Simulation summary

CuAu5Al (Cmcm); r²SCAN; lightness in the CIE L*a*b* color space: 83; CIELAB a*: 1; yellowness (b*): 5; metric chroma C*_ab: 5